{"compound": "an adlayer of BH on Mo(111)", "system": "1.2 nm² cell", "method": "optB88-vdW//rev-vdW-DF2", "remark": "lies above a mixture of thinner and denser layers in rev-vdW-DF2", "mean formation energy per adsorbate at 2.5 per nm², against BH₃(g) and H₂(g) [eV]": -1.96}
{"compound": "methylated amorphous SiO2 (a model of SiOCH), with 2.8 Si-CH3 and 1.4 OH per nm²", "system": "reaction O-H* + Ru(EtCp)2 → O-Ru(EtCp)* + EtCpH (Ru(EtCp)2 = bis(ethylcyclopentadienyl)ruthenium) at a full inhibitor layer of tris(dimethylamino)(methyl)silane (bound by SiMe(NMe2)3 + H* → SiC5H15N2* + C2H7N; 0.7 per nm²), 1.45 nm² cell, gas at 10 Pa", "method": "transition-state theory on optB88-vdW//r²SCAN+rVV10", "remark": "not checked against measurements; one patch of a glass that a learned potential made; the slab may have a lower form; with estimated vibrations", "Arrhenius activation energy of the surface reaction starting from the adsorbed state at 250 °C [eV]": 2.10, "base-10 logarithm of the unimolecular rate constant from the adsorbed state in s⁻¹ at 250 °C": -7.0, "common logarithm of the rate coefficient for the reverse process (per second) at 250 °C": 7.5, "Arrhenius activation energy for product desorption into the gas phase at 250 °C [eV]": 1.47, "log10 k_des (k_des in s⁻¹) for the gaseous product at 250 °C": 5.1, "log10 of the reaction probability per surface collision at 250 °C": -19.9}
{"compound": "AsH2(tBu) adsorbed on bare Cu(111)", "system": "molecular adsorbate, areal density 1.14 nm⁻²", "method": "r²SCAN+rVV10", "net QTAIM charge of the adsorbate [e]": 0.16, "adsorbate-induced work-function shift, Δφ [eV]": -1.30}
{"compound": "pair of neutral Cr and Ni atoms in vacuum", "system": "state: lowest found, energy reference: free atoms", "method": "scalar-relativistic CCSD(T)", "remark": "not checked against measurements; less sure, as one determinant describes the pair poorly", "interaction energy at a separation of 1.3 Å [eV]": 13.36, "interaction energy at a separation of 1.5 Å [eV]": 4.198, "interaction energy at a separation of 1.6 Å [eV]": 2.040, "interaction energy at a separation of 1.8 Å [eV]": -0.020}
{"compound": "a-InGaZnO (In:Ga:Zn = 2:1:2)", "system": "Zn atom (bonded to 4 O; 3.92 Å from the defect) at an O vacancy holding two H (charge +2; as one H on metal and a hydroxyl; the missing O was bonded to 2 In and 2 Zn; nearest metals In at 2.2 Å, In at 2.6 Å, Zn at 2.7 Å, Zn at 3.0 Å and In at 3.8 Å)", "method": "LAK on r²SCAN geometries", "remark": "such values missed their lab check; a learned potential made the glass; the structure isn't a minimum in HSE06", "QCC C_Q for Zn-67 [MHz]": 21.4}
{"compound": "a-Ta₂O₅ (4.7 OH/nm²)", "system": "reaction Mo(PhEt)2 → Mo(PhEt)* + PhEt (Mo(PhEt)2 = bis(ethylbenzene)molybdenum), 1.27 nm² slab cell, gas phase at 10 Pa", "method": "transition-state theory on r²SCAN+rVV10", "remark": "this method missed its lab check on sticking probabilities; a lower path may exist; crowded by its periodic images; from a constrained structure, not a true saddle; one patch of a glass that a learned potential made; the slab has a lower form; with estimated vibrations", "log10(ν / s⁻¹) of the reaction out of the adsorbed state at 250 °C": 12.5, "base-10 logarithm of the unimolecular rate constant from the adsorbed state in s⁻¹ at 250 °C": -11.7}
{"compound": "hydroxyl-covered MgO(111) bearing 13.1 bridge-bonded OH per nm²", "system": "S atom (in CH3O3S; bonded to 3 O and C) of the adsorbed product of the step OH* + MeSO3H → O3SMe* + H2O, areal coverage of 1.09 per square nanometer", "method": "PBEsol ΔSCF on r²SCAN+rVV10 geometries", "remark": "not checked against measurements; the product may have lower forms", "ΔBE(S 2p3/2) vs. S bonded to 3 O and C in CH3SO3H(g) [eV]": -3.21}
{"compound": "clean W(110)", "system": "inhibitor layer of benzaldehyde (bound by benzaldehyde → C7H5O* + ½ H2), cell footprint 1.48 nm²", "method": "RPBE//r²SCAN+rVV10", "remark": "r2SCAN+rVV10 missed its lab check on layers' densities and losses", "differential reaction energy per molecule between coverages of 0 and 0.7 nm⁻² [eV]": -1.61, "differential reaction energy per molecule between coverages of 0.7 and 1.3 nm⁻² [eV]": -1.65, "differential reaction energy per molecule between coverages of 1.3 and 2 nm⁻² [eV]": -0.72, "differential reaction energy per molecule between coverages of 2 and 2.7 nm⁻² [eV]": 0.47}
{"compound": "low-density amorphous InGaZnO₄ (4.75 g/cm³)", "system": "O atom (bonded to 2 In and 1 Zn; 3.50 Å from the defect) at interstitial H (charge -1; as a hydroxyl; nearest metals Zn at 2.4 Å, In at 2.6 Å, In at 2.6 Å, In at 2.9 Å and Zn at 3.2 Å)", "method": "LAK on r²SCAN geometries", "remark": "such values missed their lab check; a learned potential made the glass; it may ionize in a larger cell; metals trap two of the electrons, and in HSE06 such forms are almost never as stable as charge +1", "¹⁷O quadrupolar coupling constant C_Q [MHz]": 3.25}
{"compound": "single Sn atom on free-standing monolayer 1H-MoS₂ with a V_MoS3 vacancy complex (one Mo and three neighbouring S, cut from the upper face)", "method": "rev-vdW-DF2 on r²SCAN+rVV10 geometries", "remark": "not checked against measurements; leaving the opening costs more", "Eb(top→bottom) through the sheet, referenced to the landing site [eV]": 0.48, "energy barrier for penetration through the sheet from below, measured from the landing site [eV]": 0.78}
{"compound": "theta-Al₂O₃", "system": "migration of the N_{O}–V_{O} pair, path: the lowest for long-range travel along one line, charge +1", "method": "DFT-r2SCAN", "remark": "a rival form or path lies close; not checked against measurements", "volume of migration, defined as +∂Em/∂p [Å³]": -2.6, "∂Em/∂ε_biax in the (001) plane, tensile strain positive [meV/%]": 173, "strain derivative of the migration barrier for uniaxial stress along [100] (tensile strain positive) [meV/%]": 271}
{"compound": "clean GaAs(001)-β2(2×4)", "system": "reaction In(CH3)3(g) → In(CH3)2* + CH3* (dissociative adsorption) at the two atoms of one dimer (bare As and bare As), the dimer is a top one, 2.55 nm² cell", "method": "rev-vdW-DF2//r²SCAN+rVV10", "remark": "not checked against measurements", "reactant adsorption energy (negative if bound) [eV]": -0.58, "ΔE_rxn from the separated reactants to the product [eV]": -1.24}
{"compound": "Rh", "space_group": "Fm3̄m", "system": "freestanding 1.1-nm-thick (111)-oriented thin film, 5 atomic planes, ordered array of 8 F adatoms per nm² on the upper surface", "method": "RPBE on rescaled r²SCAN geometries", "DOS at EF per conductor atom [states/(eV atom)]": 1.54}
{"compound": "one Cl atom replacing one O atom in amorphous In-Zn oxide (In:Zn atomic ratio 5:1)", "system": "O site originally coordinated by Zn (1.93 Å) and two In (2.10, 2.14 Å), EF at the CBM, referenced to ½Cl₂ and ½O₂", "method": "DD-PBE0", "remark": "a learned potential made the glass; not checked against measurements; one site in one model", "formation energy at charge +1 [eV]": 0.70}
{"compound": "N-for-O substitution at the (010)-plane 180° ferroelectric domain wall in o-phase (Pca2_1) HfO₂", "system": "with the tetragonal pattern kept and the polar layers in register, at -1% biaxial strain across the polar axis, charge -1, defect at (0.25, 0.75, 0.25) of the non-polar parent's cell, 3-fold O site, one defect per 53 Å² of wall, wall moving with oxygen staying in its cation tetrahedron", "method": "r²SCAN+rVV10", "remark": "not checked against measurements", "ΔE‡ for motion of the undefected domain wall, same area of wall [eV]": 0.213}
{"compound": "H-covered 4H-SiC(0001)", "system": "reaction SiHCl(g) + H* → SiH2Cl* (insertion in a surface bond) at a surface Si atom, 0.98 nm² cell", "method": "HSE06-D3(BJ)//r²SCAN+rVV10", "remark": "not checked against measurements", "reactant adsorption energy (negative if bound) [eV]": -0.63, "ΔE_rxn from the separated reactants to the product [eV]": -2.21}
{"compound": "BN", "space_group": "F-43m", "system": "interstitial Na, charge +1, no free-carrier scattering, 1e20 defects/cm³", "method": "PBEsol (partly with r²SCAN force constants) + T-matrix and Boltzmann transport", "remark": "the same calculation in r2SCAN missed its lab check on dopants that give free carriers; the defect's scattering is probably a little low", "phonon thermal conductivity at 300 K with mean free paths limited to 20 nm by boundary scattering [W/(m·K)]": 49.5, "phonon thermal conductivity at 300 K with mean free paths limited to 100 nm by boundary scattering [W/(m·K)]": 104, "phonon thermal conductivity at 300 K with mean free paths limited to 1000 nm by boundary scattering [W/(m·K)]": 178}
{"compound": "the aqueous cleavage of the Si-O bond of Si(OSiH3)F2-OSiH3 (a cluster model of SiO2) by HF", "system": "4 further explicit waters, etchant at 1 mol/L, associative path", "method": "r²SCAN-D4/SMD//B3LYP-D4", "remark": "this method missed its lab check", "maximum Gibbs energy rise from the reactants or any minimum to a later transition state at 25 °C [kJ mol⁻¹]": 36.6, "base-10 logarithm of the per-bond Eyring rate in s⁻¹ at 25 °C and an etchant concentration of 1 mol L⁻¹": 6.4}
{"compound": "RuO₃(OH) + H → RuO₃ + H₂O reaction with all species adsorbed on Ru(101̄5)", "method": "rev-vdW-DF2", "remark": "this method missed its lab check; the saddle is only one stage's, and another may be higher; DFT didn't follow the whole path", "activation barrier with respect to the separately adsorbed reactants [eV]": 1.15}
{"compound": "5-layer stack of MoS2 in AbA CaC BcB AbA BaB stacking", "system": "bottom-up stacking notation, uppercase anions", "method": "optB86b-vdW", "remark": "not checked against measurements", "Δz between the facing atomic planes of layers 1 and 2 (bottom layer = 1) [Å]": 3.036, "Δz between the facing atomic planes of layers 2 and 3 (bottom layer = 1) [Å]": 3.035, "Δz between the facing atomic planes of layers 3 and 4 (bottom layer = 1) [Å]": 3.036, "Δz between the facing atomic planes of layers 4 and 5 (bottom layer = 1) [Å]": 3.060}
{"compound": "a-InGaZnO (In:Ga:Zn = 5:1:3)", "system": "Zn atom (bonded to 5 O at 1.95 to 2.19 Å), pristine, quenched model 4", "method": "HSE06 on r²SCAN geometries", "remark": "such values missed their lab check; a learned potential made the glass", "QCC C_Q for Zn-67 [MHz]": 21.5}
{"compound": "amorphous TiO2 with 4.1 OH per nm²", "system": "reaction O-H* + hexyne → O-(hexyne·H)* (hexyne = 3-hexyne), 1.46 nm² cell, gas at 10 Pa", "method": "transition-state theory on optB88-vdW//r²SCAN+rVV10", "remark": "r2SCAN+rVV10 missed its lab check on sticking probabilities; one patch of a glass that a learned potential made; the saddle may be that of another motion", "Arrhenius activation energy of the surface reaction starting from the adsorbed state at 250 °C [eV]": 0.88, "base-10 logarithm of the unimolecular rate constant from the adsorbed state in s⁻¹ at 250 °C": 3.1, "common logarithm of the rate coefficient for the reverse process (per second) at 250 °C": 3.4, "log10 of the one-way (forward) rate per site in s⁻¹ at 250 °C, with no reverse reaction": -0.1}
{"compound": "C", "space_group": "Fd-3m", "system": "interstitial As, charge +2, 1 unpaired electron, no free-carrier scattering, 1e20 defects/cm³", "method": "PBEsol (partly with r²SCAN force constants) + T-matrix and Boltzmann transport", "remark": "the same calculation in r2SCAN missed its lab check on dopants that give free carriers; leaves out scattering by the defect's spin or reorientation; from a small supercell, whose images affect the defect strongly", "relative decrease in lattice thermal conductivity κL at 300 K [%]": 83, "thermal resistivity increment ΔW (300 K) [m K/kW]": 2.1}
{"compound": "gaseous IrCp(CO)(NMe3)", "method": "PBE0-D3(BJ)", "shortest centre–ligand Ir–C bond length [Å]": 1.802, "r_max(Ir–C), central atom to ligand [Å]": 2.309, "interatomic distance between the central iridium atom and the nitrogen atom of the ligand [Å]": 2.157, "IAO net atomic charge on the central iridium atom [e]": 0.51, "net atomic charge of the central iridium atom by Bader partitioning [e]": 0.47}
{"compound": "clean (1̄11) surface of monoclinic HfO₂", "system": "ordered monolayer of the thiol C4H10S (R-SH → RS* + H*, R = butyl, H* on a surface anion), surface density 2.29 molecules per nm², 1 in each cell", "method": "rev-vdW-DF2", "remark": "this kind of calculation missed its lab check", "monolayer thickness (top atom of the uncoated surface to top atom of the molecules, excluding H) [Å]": 2.9}
{"compound": "p(2×2) asymmetric-dimer reconstruction of clean Ge(100)", "system": "surface Ge atom (bonded to 3 Ge, and to Al of the adsorbate; 0.2 Å below the adsorbate-free surface's top heavy atom; one of 2 alike) beside reacted AlMe2Cl (split into CH3AlCl (on Ge) and CH3 (on Ge)), areal coverage of 0.78 per square nanometer", "method": "PBEsol ΔSCF on r²SCAN+rVV10 geometries", "remark": "its lab check passed, but had no case like this; a 3p hole stands in for the 3d one; other products may be lower", "Ge 3d5/2 XPS peak position on a binding-energy scale zeroed at the adsorbate-free surface's vacuum level and calibrated with one measured line [eV]": 33.33, "ΔBE(Ge 3d5/2) vs. the substrate peak [eV]": -0.49}
{"compound": "layered Y-doped Pca2₁ ZrO₂, Y on 6.25% of cation sites filling adjacent cation planes ⊥ b in turn, with compensating vacancies on 1.56% of O sites", "system": "stress-free conditions, Zr₃₀Y₂O₆₃ computational cell, 32 formula units reversing polarization by the lowest-barrier unconstrained path located", "method": "HSE06 on r²SCAN+rVV10 geometries", "remark": "not checked against measurements", "switching barrier Eb [meV per formula unit]": 21.0}
{"compound": "monoclinic β-Ga₂O₃ (C2/m) with 2.78% of the O atoms replaced by S (1.6×10²¹ cm⁻³)", "system": "periodic array of neutral dopants, site beside 3 Ga (1 of them tetrahedral), at the undoped r2SCAN lattice, no spin-orbit coupling", "method": "LAK on r²SCAN geometries", "remark": "not checked against measurements", "conduction band velocity renormalization v/v_undoped at the nominal Fermi level for one electron per dopant (corrected for Brillouin-zone folding)": 1, "unfolded conduction band (CB) weight at the Fermi level for an electron density equal to the dopant density [%]": 96, "contribution of sulfur orbitals to the conduction band at the hypothetical Fermi surface for one electron per dopant [%]": 1.6, "contribution of the replaced host atom to the conduction band before doping, at the Fermi level for one electron per dopant [%]": 1.4}
{"compound": "pair of neutral Be and La atoms in vacuum", "system": "state: lowest found, energy reference: free atoms", "method": "scalar-relativistic CCSD(T)", "remark": "not checked against measurements; less sure, as one determinant describes the pair poorly", "interaction energy at a separation of 0.5 Å [eV]": 510.3, "interaction energy at a separation of 1.8 Å [eV]": 2.892}
{"compound": "HfZrO4", "space_group": "Pc", "system": "Mg on Hf's site, polar orthorhombic phase, Hf and Zr in alternate (001) planes, charge -1, spin 1/2, about C1 symmetry, nucleus: Hf with 7 O at 2.03 to 2.26 Å, 2.26 Å from the atom with the most spin", "method": "PBEsol on HSE06 geometries", "Voronoi atomic spin population ρ [electrons]": -0.010}
{"compound": "the gas-phase ion-pair formation e⁻ + SnCl3(NCO) → SnCl3⁺ + NCO⁻ + e⁻", "method": "PBE0-D3(BJ)//ωB97X-D3(BJ)", "remark": "not checked against measurements", "thermodynamic threshold energy at 0 K [eV]": 8.68}
{"compound": "Sr₃Ti₂O₇ in the Ruddlesden-Popper structure with 1 substitutional Hf on the Ti sublattice per 2-formula-unit cell", "system": "stress-free, space group C2, the ideal Ruddlesden-Popper cell's axes a ≤ b", "method": "r²SCAN+rVV10", "remark": "not checked against measurements; includes local shifts around the defects", "average polar displacement of Ti along a [Å]": 0.000, "b component of the average Ti polar displacement [Å]": 0.000, "average polar displacement of Ti along c [Å]": 0.008}